DFT results

DFT (r2SCAN) run on amorphous In-Ga-Zn oxide (In:Ga:Zn = 1:3:2), Ga atom (bonded to 4 O; 3.77 Å from the defect) at an O vacancy (charge +2; the missing O was bonded to 2 Ga and 1 Zn; nearest metals Ga at 2.0 Å, Zn at 2.2 Å, Ga at 2.2 Å, Ga at 2.9 Å and Ga at 2.9 Å) (remark: such values missed their lab check; a learned potential made the glass) finished: ⁷¹Ga QCC (C_Q) = 21.7 MHz, EFG asymmetry parameter η = 0.31